Computed values

Formula & Space group & System & Functional & Remark & Distance between the Si-O neighbours that the load stretches most (at 0% shear strain) [Å] & Distance between the Si-O neighbours that the load stretches most (at 1.4% shear strain) [Å] & Distance between the Si-O neighbours that the load stretches most (at 3.5% shear strain) [Å] & Distance between the Si-O neighbours that the load stretches most (at 7% shear strain) [Å] & Distance between the Si-O neighbours that the load stretches most (at 8.8% shear strain) [Å] & Distance between the Si-O neighbours that the load stretches most (at 9.6% shear strain) [Å] \\
\hline
silicon dioxide (SiO2) & P3121 & α-quartz phase, sheared on the (11-20) plane in the [0001] direction, remaining stresses relaxed to zero & r²SCAN & the indices depend on the axes' setting, which may be turned 180° about c from the usual one & 1.613 & 1.614 & 1.617 & 1.622 & 1.624 & 1.625 \\